Calculated properties

We ran r2SCAN on trigonal ZrUBaO6 (space group P-31c) and found that its m_h (∥ ab) is 2.5 m_e and its hole mass parallel to the c-axis is 3.9 m_e.